First-principles data

Formula, Symmetry, Case, Method, Result
TiNb2Mo3, Cmm2, +2.4% biaxial strain in the (100) plane, MACE-MPA-0 (machine-learned potential), "energy relative to the unstrained cell 20.72 meV/atom; mean in-plane stress, positive in tension 7.975 GPa"
FeNaS₃, R-3, +2% (0001) biaxial strain, r2SCAN meta-GGA, "energy relative to the unstrained cell 6.504 meV/atom; mean in-plane stress, positive in tension 2.627 GPa"
Cu₂GeMgTe₄, I-42m, +3% (001) biaxial strain, DFT (PBEsol), "energy relative to the unstrained cell 8.545 meV/atom; mean in-plane stress, positive in tension 1.592 GPa"
InGaS2Se, Cmc21, -1.5% uniaxial strain along [010], SevenNet-0+D3(BJ) (machine-learned potential), "energy relative to the unstrained cell 0.495 meV/atom; uniaxial stress, positive in tension -0.449 GPa"
CuAgB2S2Se2, C2, "+1.6% biaxial strain in the (010) plane, other dimensions held", PET-OMat-S (machine-learned potential), "energy relative to the unstrained cell 4.899 meV/atom; mean in-plane stress, positive in tension 2.839 GPa"
BaCa₃Ge₈, R32, under uniaxial strain of -4.5% in the [0001] direction, r2SCAN meta-GGA, "energy relative to the unstrained cell 15.00 meV/atom; uniaxial stress, positive in tension -4.386 GPa"
NaCl-type CdS, -, "under uniaxial strain of +1% in the [111] direction, other dimensions fixed", r2SCAN meta-GGA, "energy relative to the unstrained cell 0.581 meV/atom; uniaxial stress, positive in tension 1.304 GPa"
STeW, R3m, "-1.5% (0001) biaxial strain, out-of-plane dimension fixed", optB88-vdW, "energy relative to the unstrained cell 6.971 meV/atom; mean in-plane stress, positive in tension -3.410 GPa"
CuPS₃, P4₂/mnm, under uniaxial strain of +2.4% in the [001] direction, r2SCAN meta-GGA, "energy relative to the unstrained cell 2.213 meV/atom; uniaxial stress, positive in tension 1.448 GPa"
BeMg₂S₃, Cc, sheared by +1.5% between the [010] and [001] axes, DFT (PBEsol), energy relative to the unstrained cell 0.459 meV/atom; shear stress 0.506 GPa
cubic AsB, -, sheared by +3.38% between the [110] and [001] axes, PET-OMat-S (machine-learned potential), energy relative to the unstrained cell 6.667 meV/atom; shear stress 4.551 GPa
Pb4Se2STe, Cm, +2% uniaxial strain along [001], GFN1-xTB (tight binding), "energy relative to the unstrained cell 1.805 meV/atom; uniaxial stress, positive in tension 0.664 GPa"
In₂NbO₈Ta, P2, "+1.5% (010) biaxial strain, out-of-plane dimension fixed", r2SCAN meta-GGA, "energy relative to the unstrained cell 7.310 meV/atom; mean in-plane stress, positive in tension 6.261 GPa"
CdCu₂S₂SiTe₂, C2, under uniaxial strain of -1% in the [001] direction, DFT (PBEsol), "energy relative to the unstrained cell 0.338 meV/atom; uniaxial stress, positive in tension -0.475 GPa"
hexagonal CdSe, -, "+2% (10-10) biaxial strain, out-of-plane dimension fixed", mBEEF, "energy relative to the unstrained cell 5.827 meV/atom; mean in-plane stress, positive in tension 1.972 GPa"
geikielite (MgTiO3), R-3, -1.5% uniaxial strain along [0001], vdW-DF-cx, "energy relative to the unstrained cell 1.624 meV/atom; uniaxial stress, positive in tension -3.325 GPa"